NbNiSn (F-43m), at 4.5 GPa; MACE-MPA-0 (machine-learned potential) (remark: without LO-TO splitting); highest optical phonon frequency at Γ 243 cm^-1
tetragonal LiTaN2 (I-42d, No. 122); PET-MAD-S 1.6 (machine-learned potential) (remark: without LO-TO splitting); highest optical phonon frequency at Γ 883 cm^-1